First-principles data

DFT-r2SCAN run on Al substituting for Co at the Σ5 (310)[001] symmetric tilt grain boundary in fluorite CoSi2, substituting for Co 1.8 Å from the boundary plane, one solute atom per 0.89 nm² (remark: not checked against measurements; the solute relaxes over 1 Å off that site) finished: E_seg relative to a substitutional site in bulk CoSi2 (negative if bound) = -1.03 eV